DFT results

formula, system, functional, remark, "EB(Cu 2p3/2) (EF = 0, calibrated to one experimental line) [eV]", Cu 2p3/2 CLS relative to the substrate component [eV]
clean (111) surface of copper, "surface Cu atom (bonded to 9 Cu, and to Mg of the adsorbate; level with the adsorbate-free surface's top heavy atom; one of 4 alike) beside intact adsorbed MgCp2, surface coverage 1.14 nm⁻²", PBEsol ΔSCF on r²SCAN+rVV10 geometries, "its lab check passed, but had no case like this; partly dissociated, with a bond stretched by over 18%; at best metastable, as a reacted form is lower", 932.57, -0.24